crystal  symmetry  method  result
Zr4AuAs (zirconium gold arsenide)  P4/mcc  r²SCAN  electrons per atom (filled shells, Zr 4d) 3.1; band centre from the Fermi level (filled shells, Zr 4d) -1.58 eV; electrons per atom (filled shells, Au 5d) 9.4; band centre from the Fermi level (filled shells, Au 5d) -5.51 eV; electrons per atom (filled shells, As 4s) 1.5; band centre from the Fermi level (filled shells, As 4s) -12.00 eV
ScRhCuIn intermetallic  F-43m  r²SCAN  electrons per atom (filled shells, In 5s) 1.2; band centre from the Fermi level (filled shells, In 5s) -6.50 eV; electrons per atom (filled shells, In 5p) 2.6; band centre from the Fermi level (filled shells, In 5p) -3.07 eV
Ce2BiN (cerium bismuth nitride)  P4/nmm  r2SCAN+rVV10  electrons per atom (filled shells, Ce 5d) 1.7; band centre from the Fermi level (filled shells, Ce 5d) -2.80 eV; electrons per atom (filled shells, Ce 4f) 1.2; band centre from the Fermi level (filled shells, Ce 4f) -0.43 eV; electrons per atom (filled shells, Bi 6s) 1.6; band centre from the Fermi level (filled shells, Bi 6s) -10.66 eV
C3H8Cl4N2O2W  P21/c  r2SCAN+rVV10  electrons per atom (filled shells, C 2p) 2.6; band centre from the valence band top (filled shells, C 2p) -4.91 eV; electrons per atom (filled shells, O 2p) 4.6; band centre from the valence band top (filled shells, O 2p) -3.51 eV; electrons per atom (filled shells, Cl 3p) 5.3; band centre from the valence band top (filled shells, Cl 3p) -2.34 eV